r2SCAN+U ΔSCF, scaled to measurement predicts that Lu2Si2O7 (lutetium disilicate) in P4_32_12, #96 has an estimated position of the lowest-energy 4f–5d absorption of trivalent cerium of 3.54 eV.

r2SCAN+U ΔSCF, scaled to measurement gives Ba2HfO4 in I4/mmm, #139 an estimated position of the lowest-energy 4f–5d absorption of trivalent cerium of 3.53 eV.

r2SCAN+U ΔSCF, scaled to measurement gives Sr2LaGaO5 in Fmmm an estimated position of the lowest-energy 4f–5d absorption of trivalent cerium of 2.71 eV.

r2SCAN+U ΔSCF, scaled to measurement predicts that K3GdBr3Cl3 in R3, #146 has an estimated position of the lowest-energy 4f–5d absorption of trivalent cerium of 3.61 eV.